Computed values

Calculations on the insertion reaction SiH(NH2) + H3Ge–I → H3Ge–SiH(NH2)–I with ωB97M-V (Psi4) yield a complex binding energy of 13.77 kJ/mol.

Calculations on the insertion reaction SiHCl + ClH2Si–Cl → ClH2Si–SiHCl–Cl with CCSD(T) at the basis limit yield a complex binding energy of 19.04 kJ/mol, a barrier to insertion of 2.76 kJ/mol and an energy of reaction of -180.34 kJ/mol.

Calculations on the insertion reaction CH(NH2) + FH2Si–Cl → FH2Si–CH(NH2)–Cl with CCSD(T) (PySCF, jul-cc-pV(D+d)Z) yield a complex binding energy of 4.14 kJ/mol.

Calculations on the insertion reaction Al(SiH3) + H3Si–I → H3Si–Al(SiH3)–I with CCSD(T) at the basis limit yield a complex binding energy of 21.24 kJ/mol, a barrier to insertion of 8.13 kJ/mol and an energy of reaction of -202.77 kJ/mol.

With CCSD(T) at the basis limit, we obtain for the oxidative addition of the H3Si–OSiH3 bond to SiH(SiH3) a complex binding energy of 57.52 kJ/mol, a barrier to insertion of -29.86 kJ/mol and an energy of reaction of -214.72 kJ/mol.